{"formula": "beta-indium(II) selenide", "case": "-1% [1-100] uniaxial strain", "xc": "HSE06+D3", "a-axis lattice constant [Å]": 4.000, "lattice parameter c [Å]": 17.26, "volumetric mass density [g/cm3]": 5.350, "mean NN distance [Å]": 2.632, "distance from indium to the closest atom in its first coordination shell [Å]": 2.632, "longest center-to-vertex distance in the In coordination polyhedron [Å]": 2.788, "experiment": "unstrained InSe (hexagonal, P63/mmc): density 5.55 g/cm³; unstrained InSe (β, P63/mmc): a = 4, c = 16.62 Å (exfoliated flakes, X-ray diffraction)"}
{"formula": "Ti4PdAg3", "sg": "P4/mmm", "xc": "MS2", "remark": "doubtful: it includes the strain energy of another functional's geometry", "E_f [eV per atom]": -0.08}